Computed values

At the DFT-HSE06 level, interstitial B in zinc-blende GaSb (F-43m) shows a nearest-neighbor B-Ga distance (charge state -1) of 2.00 Å.
At the DFT-r2SCAN level, a B$_{\mathrm{i}}$ center in zinc-blende AsGa (F$\bar{4}$3m, No. 216) shows a nearest-neighbor B-Ga distance (charge state +1) of 1.99 Å, a nearest-neighbor B-As distance (charge state 0) of 1.88 Å and a nearest-neighbor B-Ga distance (charge state -1) of 1.98 Å.
At the DD-RSH-CAM level, B on N's site in wurtzite GaN (P63mc) shows a nearest-neighbor B-Ga distance (charge state -2) of 1.94 Å and an off-centre displacement of the B atom at charge -2 of 0.01 Å.